At the r²SCAN level, KAsF<sub>4</sub> [C2] ((001) plane strained biaxially by -0.75%) shows a volume per atom of 16.9 Å3/atom.

At the LDA+SOC level, GaCaGeH [P3m1] (cell parameters taken from CaAlGeH) shows a computed minimum vertical band gap of 0.525 eV.

According to GGA-PBEsol, HgRbKTe [F-43m] has a volume per atom of 36.2 Å3/atom.

According to GGA-PBEsol, Rb<sub>5</sub>HBr<sub>3</sub>F [Cm] has a harmonic mean of the directional hole effective masses of 6.511 m₀, a shear modulus (VRH average) of 6.67 GPa, a VRH Young's modulus of 17.01 GPa, a Poisson's ratio (Voigt–Reuss–Hill average) of 0.276 and a longitudinal wave velocity of the polycrystalline aggregate of 2.526 km/s.